First-principles data

Q: What does PBEsol give for the (10-10) surface of Y3Ir2AgIn3 (P-62m) (13.1 Å film)?
A: The E_vac − EF is 3.44 eV.